| crystal | symmetry | system | theory | remark | result |
|---|---|---|---|---|---|
| Mo₅Ag | C2/m | neutral Ag antisite on the Mo site (site 3 of 3), 36-atom host supercell | BEEF-vdW | - | D(E) averaged from about 0.4 eV below to about 0.4 eV above EF 0.695 states/eV per atom |
| BaSrPbV2O8 | R3m | - | HSE06 | - | calculated band gap 5.0 eV |
| LaYAsSb(11-20) | R3m | film 4.3 angstroms in thickness | HSE06 | doubtful: it includes the strain energy of another functional's geometry | γ_surf 0.9 J/m^2 |
| Au₅Ag₆In₃ | P3m1 | substitutional Sn on the In site (site 3 of 3), 11.1% Sn-doped | r²SCAN | - | D(E) averaged from about 0.4 eV below to about 0.4 eV above EF 0.280 states/eV per atom |